{"formula": "tetragonal Ba2Mg4Ni2ZnCd", "sg": "P4mm, tetragonal", "xc": "PBEsol", "mean atomic volume [A^3/atom]": 23.6}
{"formula": "cubic RhCo2", "sg": "Fd-3m, cubic", "xc": "PBEsol", "mean atomic volume [A^3/atom]": 11.7}
{"formula": "monoclinic MgAgAlSe3", "sg": "Cm, monoclinic", "case": "Cm order with 57% unlike pairs", "xc": "PBEsol", "remark": "doubtful: it relaxed to a cell whose proportions differ from the given one's by over 8%", "mean atomic volume [A^3/atom]": 25.1}
{"formula": "tetragonal NaAu5Zn", "sg": "I-4m2, tetragonal", "xc": "r2SCAN", "mean atomic volume [A^3/atom]": 18.4}
{"formula": "tetragonal Li2CaZrAs4", "sg": "P4mm, tetragonal", "case": "+1.5% biaxial strain in the (110) plane", "xc": "r2SCAN", "mean atomic volume [A^3/atom]": 19.5}
{"formula": "rhombohedral CdPb7Te8", "sg": "R3m, rhombohedral", "xc": "PBEsol", "mean atomic volume [A^3/atom]": 42.6}
{"formula": "trigonal Ti2PdNi3Al2", "sg": "P3m1, trigonal", "case": "-1% uniaxial strain along [1-100]", "xc": "PET-OMAD-S (machine-learned potential)", "mean atomic volume [A^3/atom]": 13.5}
{"formula": "Sc2IrCoGa4", "sg": "Amm2", "xc": "PBEsol", "mean atomic volume [A^3/atom]": 15.8}
{"formula": "cubic Pb3WO6", "sg": "Fm-3m, cubic", "case": "at 1.5 GPa", "xc": "PET-OMAD-S (machine-learned potential)", "mean atomic volume [A^3/atom]": 15.5}
{"formula": "tetragonal ZrRhAs", "sg": "P4/nmm, tetragonal", "xc": "r2SCAN", "mean atomic volume [A^3/atom]": 20.0}
{"formula": "FePt5", "sg": "P4/mmm", "case": "spins parallel", "xc": "PBEsol", "mean atomic volume [A^3/atom]": 14.5}
{"formula": "trigonal HfZr2SSe5", "sg": "P3m1, trigonal", "xc": "r2SCAN+D3(BJ)", "mean atomic volume [A^3/atom]": 24.9}